{"formula": "Ir", "sg": "Fm-3m", "case": "P_i migration, P_PH3 = P_H2 = 1 bar, hypothetical dilute solution with compound formation suppressed", "xc": "PBEsol + harmonic transition-state theory on rescaled r²SCAN geometries and vibrations", "remark": "not checked against measurements; the small cell strains the interstitial, raising its energy; the small cell strains the saddle, raising its energy", "log10 of the permeability in atoms/(m s) (100 °C)": -53.7, "log10 of the permeability in atoms/(m s) (400 °C)": -19.5, "log10 of the permeability in atoms/(m s) (800 °C)": -3.6}